When an interfacial Si dangling bond (O₂Si back-bonds) at the Si(111)/SiO2 interface (1.4 Å into the amorphous SiO2 from interface 1, total charge 0, reaction: Si-H + HF → Si-F + H2) is calculated with HISS + transition-state theory with a kT/h prefactor (remark: one path at one site in one model; an end point may not be fully relaxed; not checked against measurements), the log10 of the forward rate constant (s⁻¹) from the ZPE-corrected barrier at 125 °C is -0.2 and the log10 of the forward rate constant (s⁻¹) from the ZPE-corrected barrier at 400 °C is 5.4.
We ran r2SCAN+rVV10 + transition-state theory with a kT/h prefactor on a threefold-coordinated Si atom with one dangling bond and three Si neighbours, near the interface between HfO2 and Si(001) (0.7 Å into the Si from interface 2, the lower (001) face of Si against HfO2, total charge 0, reaction: Si-H + H′2 → Si-H′ + HH′) (remark: one path at one site in one model; the same calculation in HSE06 missed its lab check) and found that its log10 of the forward rate constant (s⁻¹) from the ZPE-corrected barrier at 125 °C is -9.7, its log10 of the forward rate constant (s⁻¹) from the ZPE-corrected barrier at 400 °C is -0.2, its log10 kr (s⁻¹, ZPE-corrected, T = 125 °C) is -4.2 and its log10 kr (s⁻¹, ZPE-corrected, T = 400 °C) is 3.0.
We ran r2SCAN + transition-state theory with a kT/h prefactor on an O vacancy near the SiO2/polar-Al0.25Ga0.75N interfaces (1.1 Å into the amorphous SiO2 from interface 2, the N face, (000-1), of Al0.25Ga0.75N against SiO2, total charge 0, reaction: Si-Si + a free H atom → Si• + H-Si, or a bridge of H) (remark: one path at one site in one model; not checked against measurements) and found that its log10 of the forward rate constant (s⁻¹) from the ZPE-corrected barrier at 125 °C is 6.8, its log10 of the forward rate constant (s⁻¹) from the ZPE-corrected barrier at 400 °C is 9.5, its log10 kr (s⁻¹, ZPE-corrected, T = 125 °C) is -6.3 and its log10 kr (s⁻¹, ZPE-corrected, T = 400 °C) is 1.8.
When an unsaturated bond on a Si atom bonded to three C atoms, close to the interface of SiO2 on the polar faces of 4H-SiC, model 3 (0.6 Å into the 4H-SiC from interface 1, the Si face, (0001), of 4H-SiC against SiO2, total charge 0, reaction: Si• + HF → Si-F + H) is calculated with r2SCAN+rVV10 + transition-state theory with a kT/h prefactor (remark: one path at one site in one model; the released atom ends up bonded, not free; not checked against measurements), the log10 of the forward rate constant (s⁻¹) from the ZPE-corrected barrier at 125 °C is 2.2, the log10 of the forward rate constant (s⁻¹) from the ZPE-corrected barrier at 400 °C is 6.8, the log10 kr (s⁻¹, ZPE-corrected, T = 125 °C) is -32.5 and the log10 kr (s⁻¹, ZPE-corrected, T = 400 °C) is -13.7.
We ran LC-ωPBE + transition-state theory with a kT/h prefactor on a near-interface Ge dangling bond with three Ge–Si back bonds in the SiO2/unstrained Si0.75Ge0.25(001) system (0.5 Å into the Si0.75Ge0.25 from interface 2, total charge 0, reaction: Ge• + HF → Ge-F + H) (remark: one path at one site in one model; not checked against measurements) and found that its log10 of the forward rate constant (s⁻¹) from the ZPE-corrected barrier at 125 °C is -11.9, its log10 of the forward rate constant (s⁻¹) from the ZPE-corrected barrier at 400 °C is -1.5, its log10 kr (s⁻¹, ZPE-corrected, T = 125 °C) is 3.4 and its log10 kr (s⁻¹, ZPE-corrected, T = 400 °C) is 7.5.
We ran r2SCAN+rVV10 + transition-state theory with a kT/h prefactor on a Ge•(Si₂Ge) dangling bond near the relaxed Si0.5Ge0.5(001)/SiO2 boundary (1.4 Å into the Si0.5Ge0.5 from interface 1, total charge 0, reaction: Ge-H + H2O → Ge-OH + H2) (remark: one path at one site in one model; not checked against measurements) and found that its log10 of the forward rate constant (s⁻¹) from the ZPE-corrected barrier at 125 °C is -4.3, its log10 of the forward rate constant (s⁻¹) from the ZPE-corrected barrier at 400 °C is 2.9, its log10 kr (s⁻¹, ZPE-corrected, T = 125 °C) is -1.1 and its log10 kr (s⁻¹, ZPE-corrected, T = 400 °C) is 4.9.
We ran r2SCAN + transition-state theory with a kT/h prefactor on Si_2O≡Si dangling bond near the Si(001)/Al2O3 interface (0.6 Å into the Si from interface 2, the lower (001) face of Si against Al2O3, total charge 0, reaction: Si-H → H in one of that atom's back bonds) (remark: one path at one site in one model; the same calculation in HSE06 missed its lab check) and found that its log10 of the forward rate constant (s⁻¹) from the ZPE-corrected barrier at 125 °C is -12.0 and its log10 of the forward rate constant (s⁻¹) from the ZPE-corrected barrier at 400 °C is -1.6.
We ran r2SCAN + transition-state theory with a kT/h prefactor on Ge_2O≡Ge dangling bond near the Ge(001)/Al2O3 interface (0.3 Å into the Ge from interface 2, the lower (001) face of Ge against Al2O3, total charge 0, reaction: Ge-H → bare Ge + H on a nearby anion) (remark: one path at one site in one model; not checked against measurements) and found that its log10 of the forward rate constant (s⁻¹) from the ZPE-corrected barrier at 125 °C is 8.0 and its log10 of the forward rate constant (s⁻¹) from the ZPE-corrected barrier at 400 °C is 10.3.
When a threefold-coordinated Ge atom with one dangling bond and three Ge neighbours, near the interface between GeO2 and Ge(001) (1.5 Å into the Ge from interface 2, total charge 0, reaction: Ge• + NH3 → Ge-NH2 + H) is calculated with LC-ωPBE + transition-state theory with a kT/h prefactor (remark: one path at one site in one model; the bonds that change differ from those named; the released atom ends up bonded, not free; not checked against measurements), the log10 of the forward rate constant (s⁻¹) from the ZPE-corrected barrier at 125 °C is 3.9 and the log10 of the forward rate constant (s⁻¹) from the ZPE-corrected barrier at 400 °C is 7.8.
When the oxygen vacancy near the interface between amorphous Al2O3 and SnO(001) (6.0 Å into the amorphous Al2O3 from interface 1, total charge +1, reaction: H in the O vacancy → the vacancy + H on a nearby anion) is calculated with r2SCAN+rVV10 + transition-state theory with a kT/h prefactor (remark: one path at one site in one model; not checked against measurements), the log10 of the forward rate constant (s⁻¹) from the ZPE-corrected barrier at 125 °C is -18.8 and the log10 of the forward rate constant (s⁻¹) from the ZPE-corrected barrier at 400 °C is -5.6.
We ran RPBE + transition-state theory with a kT/h prefactor on a near-interface Hf-O bond in amorphous HfO2 on 1L MoS2 (1.6 Å into the amorphous HfO2 from interface 1, total charge 0, reaction: Hf-O + H2 → Hf-H + H-O) (remark: one path at one site in one model; not checked against measurements) and found that its log10 of the forward rate constant (s⁻¹) from the ZPE-corrected barrier at 125 °C is 6.8 and its log10 of the forward rate constant (s⁻¹) from the ZPE-corrected barrier at 400 °C is 9.6.
We ran RPBE + transition-state theory with a kT/h prefactor on a regular Si-O bond near the interface of SiO2 on relaxed Si0.25Ge0.75(001) (2.1 Å into the amorphous SiO2 from interface 1, total charge 0, reaction: among the atoms of Si-O + H2, a step that breaks Si-O and H-H and forms Si-H and O-H) (remark: one path at one site in one model; a more direct path may be much lower; not checked against measurements) and found that its log10 of the forward rate constant (s⁻¹) from the ZPE-corrected barrier at 125 °C is -26.8, its log10 of the forward rate constant (s⁻¹) from the ZPE-corrected barrier at 400 °C is -10.3, its log10 kr (s⁻¹, ZPE-corrected, T = 125 °C) is -1.5 and its log10 kr (s⁻¹, ZPE-corrected, T = 400 °C) is 4.6.